rhombohedral Sr2Rh3Zn (R-3m) by GGA-PBEsol -> mean formation energy of a set of vacancies 1.41 eV